| compound | space group | theory | result |
|---|---|---|---|
| RuO₂ | P4₂/mnm, no. 136 | LAK | density of states within about 0.2 eV of the Fermi energy 0.451 states/eV per atom |
| MoAg₂ | Immm, no. 71 | DFT-r2SCAN | density of states within about 0.2 eV of the Fermi energy 0.691 states/eV per atom; average v_F 4.072 10⁵ m/s; spin polarisation near the Fermi level 47.96 %; maximum site-projected spin moment 0.894 μB |